First-principles data

ordered YTa₀.₅Nb₀.₅O₄ (space group P2, no. 3), neutral Y vacancy (V_Y) (site 1 of 2), 24-atom cell | PBE (remark: doubtful: the moment doesn't fit the electron count, so bands are partly filled on this k-mesh) | net spin moment of the cell 1.656 μB | largest spin moment on one atom 0.268 μB
Ga₂ScN₃ (space group P6₃mc, no. 186), C on the N site (C_N) (next to 3 Ga and 1 Sc), 1 in 24 | PBE | net spin moment of the cell 1 μB | largest spin moment on one atom 0.406 μB
CdHgZnSe₃ (space group Imm2, no. 44), neutral Hg vacancy (V_Hg), 30-atom cell | RPBE (remark: doubtful: the moment doesn't fit the electron count, so bands are partly filled on this k-mesh) | net spin moment of the cell 0.872 μB | largest spin moment on one atom 0.064 μB
ordered In₀.₇₅Ga₀.₂₅Te₀.₅Se₀.₅ (space group P3m1, no. 156), neutral In-on-Te antisite (In_Te) (next to 3 Ga), 32-atom cell | PBEsol+D3(BJ) (remark: doubtful: the moment doesn't fit the electron count, so bands are partly filled on this k-mesh) | net spin moment of the cell 0.646 μB | largest spin moment on one atom 0.055 μB
Ba₂TiSnO₆ (space group Amm2, no. 38), neutral O vacancy (V_O) (next to 1 Ti), 30-atom cell | PBE (remark: doubtful) | net spin moment of the cell 0.000 μB
ordered W₀.₅Mo₀.₅Se₂ (space group P6̄m2, no. 187), neutral Se-on-W antisite (Se_W), 24-atom cell | TPSS | net spin moment of the cell 0.038 μB | largest spin moment on one atom 0.019 μB
ordered W₀.₂₅Mo₀.₇₅Se₂ (space group P6̄m2, no. 187), Ta on the Mo site (Ta_Mo) (site 2 of 2), 1 in 9 | LDA (remark: doubtful) | net spin moment of the cell 0.000 μB | largest spin moment on one atom 0.000 μB
Ga4TeSe2S (space group P3m1), Br substituting for S, 1 in 4 | PBE+D3 (remark: doubtful) | net spin moment of the cell 0.444 μB | largest spin moment on one atom 0.090 μB
rutile (titania), Ta on the Ti site (Ta_Ti), 1 in 8 | LDA (remark: doubtful) | net spin moment of the cell 0.222 μB | largest spin moment on one atom 0.026 μB
Cs₂CuF₆ (space group Fm3̄m, no. 225), O on the F site (O_F), 16.7% O | PBE | net spin moment of the cell 0.776 μB | largest spin moment on one atom 0.442 μB
tetragonal Sr₂ZnMoO₆, vanadium on the Mo site, 1 in 4 | r2SCAN+D3(BJ)-ATM (remark: doubtful) | net spin moment of the cell 1 μB
calcite-type manganese(II) carbonate, neutral C vacancy (V_C), 40-atom cell | PBE+U | net spin moment of the cell 2 μB | largest spin moment on one atom 4.687 μB
Y₃SiN₄Br (space group P4̄3m, no. 215), Hf on the Y site (Hf_Y), 1 in 12 | PBE (remark: doubtful) | net spin moment of the cell 0.992 μB
CsKMnH₆ (space group F4̄3m, no. 216), neutral K vacancy (V_K), 36-atom cell | PBEsol | net spin moment of the cell 11 μB | largest spin moment on one atom 2.624 μB
Hf2GeSiO8 (space group I-4), Bi substituting for Hf (site 1 of 2), 1 in 4 | PBEsol (remark: doubtful) | net spin moment of the cell 0.406 μB | largest spin moment on one atom 0.083 μB
HfWO5 (space group Pmma), neutral O vacancy (site 4 of 4), 28-atom cell | r²SCAN (remark: doubtful) | net spin moment of the cell 0.165 μB | largest spin moment on one atom 0.041 μB
Co₂Zn₁₁ (space group I4̄3m, no. 217), Ni on the Zn site (Ni_Zn) (site 1 of 3), 1 in 22 | PBEsol | net spin moment of the cell 0.995 μB | largest spin moment on one atom 0.266 μB
ordered W₀.₂₅Mo₀.₇₅O₃ (space group Pm, no. 6), P on the O site (P_O) (site 4 of 12), 4.17% P | LDA | net spin moment of the cell 0.998 μB | largest spin moment on one atom 0.543 μB
boron nitride (BN) (space group I4̄m2, no. 119), neutral N vacancy (V_N), under -2% of biaxial strain in the (001) plane, 32-atom cell | LDA | net spin moment of the cell 0.968 μB | largest spin moment on one atom 0.109 μB
LiC (space group Immm), neutral H interstitial, under -1.2% of biaxial strain in the (001) plane, 32-atom cell | PBE | net spin moment of the cell 0.999 μB | largest spin moment on one atom 0.135 μB
CaGa₄O₇ (space group C2/c, no. 15), neutral Ga vacancy (V_Ga) (site 2 of 2), 24-atom cell | PBE | net spin moment of the cell 3 μB | largest spin moment on one atom 0.645 μB
HfSiC₂ (space group P3m1, no. 156), Sb on the Si site (Sb_Si) (site 2 of 2), 1 in 8 | PBEsol | net spin moment of the cell 0.998 μB | largest spin moment on one atom 0.104 μB
Mg₂ZnO₃ (space group I4/mmm, no. 139), N on the O site (N_O) (next to 2 Mg and 4 Zn), under +0.75% of biaxial strain in the (001) plane, 16.7% N | SCAN (remark: doubtful: the moment doesn't fit the electron count, so bands are partly filled on this k-mesh) | net spin moment of the cell 0.818 μB | largest spin moment on one atom 0.313 μB
ordered WS₁.₅Se₀.₅ (space group P3m1, no. 156), neutral W-on-Se antisite (W_Se), 24-atom cell | HSE06 | net spin moment of the cell 2 μB | largest spin moment on one atom 1.720 μB
Ca₃PCl₃ perovskite, neutral Cl vacancy (V_Cl), 28-atom cell | PBE (remark: doubtful) | net spin moment of the cell 0.999 μB
zinc-blende scandium mononitride (space group F4̄3m, no. 216), neutral Li interstitial (Liᵢ), 32-atom cell | vdW-DF (remark: doubtful) | net spin moment of the cell 1 μB
CsHClF (space group Ima2), Se substituting for Cl, 1 in 8 | LDA | net spin moment of the cell 1 μB | largest spin moment on one atom 0.212 μB
ordered In₀.₅Ga₀.₅AlO₃ (space group Cm, no. 8), Cd on the Al site (Cd_Al) (6-fold site), 1 in 6 | PBEsol | net spin moment of the cell 1 μB | largest spin moment on one atom 0.144 μB
Si₃H, Sb on the Si site (Sb_Si) (site 2 of 3) in a sheet, 1 in 24 | PBEsol (remark: doubtful) | net spin moment of the cell 0.327 μB | largest spin moment on one atom 0.007 μB
Al₆N₅P (space group Cm, no. 8), neutral Al vacancy (V_Al) (site 1 of 6), 36-atom cell | PBEsol | net spin moment of the cell 1 μB | largest spin moment on one atom 0.646 μB
FePI (space group Pmn2₁, no. 31), neutral P vacancy (V_P), 24-atom cell | LDA (remark: doubtful: the moment doesn't fit the electron count, so bands are partly filled on this k-mesh) | net spin moment of the cell 3.377 μB | largest spin moment on one atom 1.205 μB
ordered In₀.₂₅Ga₀.₇₅Se₀.₆₂₅S₀.₃₇₅ (space group P3m1, no. 156), neutral In-on-S antisite (In_S) (site 2 of 3), 48-atom cell | PBE+D3(BJ) | net spin moment of the cell 1.001 μB | largest spin moment on one atom 0.149 μB